DFT results

formula; space group; system; theory; remark; result; experimental value
Zr2TiS6; C2/m; sheet, 2 layers; DFT-LDA; -; electron affinity 5.84 eV; -
Rb₂TiF₅(100) surface; #71; 10.0 Å thick; optB88-vdW; -; largest spin moment on one atom 0.924 μB; -
CuAgAl₂STe₃; #1; -; DFT (r2SCAN); -; mean distance from Ag to its 4 nearest neighbours 2.717 Å; -
LaNiO₃(010) surface; #15; 5.4 Å thick; hybrid DFT (HSE06); doubtful; electron affinity 5.48 eV; -
YNi₁₂; #139; neutral interstitial hydrogen atom (Hᵢ), 26 atoms/cell; DFT (r2SCAN); -; largest shift of a host atom 0.051 Å; -
ZrWTi₃C₅; #160; neutral vacant carbon site (VC) (site 1 of 5), 40-site supercell, all Δμ = 0 relative to the elemental phases; DFT (r2SCAN); -; defect formation energy 1.09 eV; -
MgCd7Se4Te4; Cm; middle pair; hybrid DFT (HSE06); -; "theoretical widest gap near the Fermi level 1.240 eV; theoretical gap between filled and empty levels 1.240 eV"; -
Lu₂Zr₂O₇(110) surface; #12; 16.3 Å thick; DFT (PBEsol); -; surface energy 1.24 J/m²; -
In₅Ga₃Se₅S₃; #156; neutral sulfur-on-gallium antisite (SGa) (site 3 of 3), 48-site supercell, all Δμ = 0 relative to the elemental phases; rVV10; -; defect formation energy 2.04 eV; -
TaW3Se8; Pmm2; -; DFT-LDA; doubtful: it includes the strain energy of another functional's geometry; energy of formation -0.65 eV per atom; -
BaTiAs₂O₈; #12; -; HISS; -; "theoretical widest gap near the Fermi level 5.309 eV; theoretical gap between filled and empty levels 5.309 eV"; -
La₂PdZn(100) surface; #11; 11.1 Å thick; r²SCAN+SOC; -; work function 2.65 eV; -
Ta₂TiC₃; #47; nitrogen replacing carbon (NC) (site 2 of 4), x_N = 4.17%; hybrid DFT (HSE06); -; density of states within about 0.4 eV of the Fermi level 0.253 states/eV per atom; -
SnPt₂O₆; #12; 2D form, 2-layer-thick film; SevenNet-l3i5+D3(BJ) (machine-learned potential); -; cleavage energy 0.42 J/m²; -
SrWO₄; #36; -; DFT (PBEsol); -; "lattice constant a 3.868 Å; lattice constant b 14.55 Å; lattice constant c 5.694 Å; density 6.955 g/cm³; mean distance to the nearest neighbour 1.965 Å; shortest distance between two atoms 1.791 Å"; SrWO4 (scheelite, I41/a): density 6.35 g/cm³ (calculated from X-ray cell)
Ag₂SiSe₃; #36; -; DFT (PBEsol); -; lowest optical phonon at the zone centre (negative if imaginary) 23.51 cm⁻¹; -
Hg₂NiTeO₆; #148; cadmium replacing mercury (CdHg), sublattice concentration 1/8; SOGGA; not the ground state; "net spin moment of the cell 8.03 μB; largest spin moment on one atom 1.563 μB"; -
CdSn₄Te₅(110) surface; #79; 20.9 Å thick; MACE-MPA-0 (machine-learned potential); -; surface energy 0.19 J/m²; -
Sc5Si2Te2; -; (001) film, about 11 Å thick (on the ordered crystal's own axes); HISS; -; density of states within about 0.2 eV of the Fermi level 0.600 states/eV per atom; -
MnAu₂Zn(110) surface; #225; 6.6 Å thick; hybrid DFT (HSE06); -; theoretical band gap 0.00 eV; -
FeF₃; #141; ruthenium replacing iron (RuFe), sublattice concentration 1/8; r²SCAN+rVV10; -; "net spin moment of the cell 4 μB; largest spin moment on one atom 4.151 μB"; -
Mg₅Sc₃; #139; neutral vacant scandium site (VSc) (14-fold site), 32-atom supercell, Mg-rich conditions; SCAN; doubtful: it includes the strain energy of another functional's geometry; defect formation energy 1.17 eV; -
HgZn2Se3; Cc; -; PET-OMat-S (machine-learned potential); -; volume 25.8 Å³ per atom; -
Sc₄RhPdGa₂; #166; niobium replacing scandium (NbSc) (next to 4 Ga, 3 Pd and 1 Rh), sublattice concentration 1/16; DFT (r2SCAN); -; "lattice constant a 4.617 Å; lattice constant c 23.49 Å; mean distance from the doped site to its 8 nearest neighbours 2.785 Å; change in volume per atom 0.242 %"; -